Calculated properties

LAK on r2SCAN geometries gives a Zn atom (bonded to 4 O; 3.20 Å from the defect) at an O vacancy holding one H (charge +1; as H on metal; the missing O was bonded to 1 In, 1 Ga and 1 Zn; nearest metals Zn at 1.8 Å, In at 2.0 Å, Ga at 2.8 Å, Zn at 3.0 Å and Zn at 3.3 Å) in amorphous InGaZnO4 of low density (5.24 g/cm³) (remark: such values missed their lab check; a learned potential made the glass; the structure isn't a minimum in HSE06) a ⁶⁷Zn quadrupolar coupling constant C_Q of 21.5 MHz.